DFT results

clean Si(001)-(2×1) surface, band of the twist of SiH2 bonded to C and Ge (mixed with the rock of CH3 bonded to Si; one mode per cell) at the reacting site after the step SiH3CH3(g) → SiH2CH3* + H* (at neighbouring atoms of two dimers in one row (bare Ge and bare Ge)), 2.4 nm² cell by PBEsol (remark: the product may have lower forms) => ω_harm 573 cm-1
(101) surface of α-cristobalite SiO2 with 4.9 Q³ silanols/nm², band of the torsion of OH bonded to Si (mixed with the bend of OH bonded to two Hf; one mode per cell) at the reacting site after the step Hf-O-H* + HfCl4 → Hf-O-HfCl3* + HCl (earlier: HfCl4 binds at O-H and loses Cl as HCl, then H2O replaces the grafted group's Cl with OH, releasing HCl (three times)), 1.6 nm² cell by rev-vdW-DF2 (remark: such values missed their lab check in r2SCAN+rVV10; the product may have lower forms; less sure, as it couples to atoms that were held) => ω_harm 498 cm-1